Simulation summary

Mg2RhAu intermetallic (space group P4/mmm), (110)-oriented surface, 6.9 Å thin film by MS-B86bl (remark: doubtful: it includes the strain energy of another functional's geometry) => E_surf 1.3 J m⁻²